Formula & Space group & Theory & Result \\
\hline
CuAgAl2 & P4/mmm & DFT (r2SCAN) & per-atom electron population of the occupied Cu(3d) states 9.7; EF-referenced center of mass of the occupied Cu 3d partial DOS -4.26 eV; per-atom electron population of the occupied Ag(4d) states 9.8; EF-referenced center of mass of the occupied Ag 4d partial DOS -5.96 eV; per-atom electron population of the occupied Al(3p) states 2.5; EF-referenced center of mass of the occupied Al 3p partial DOS -4.40 eV \\
Sc3PdGaAl2Ge2 & Amm2 & DFT (r2SCAN) & per-atom electron population of the occupied Sc(3d) states 1.9; EF-referenced center of mass of the occupied Sc 3d partial DOS -2.31 eV; per-atom electron population of the occupied Pd(4d) states 9.2; EF-referenced center of mass of the occupied Pd 4d partial DOS -4.52 eV; per-atom electron population of the occupied Ga(4s) states 1.1; EF-referenced center of mass of the occupied Ga 4s partial DOS -7.42 eV \\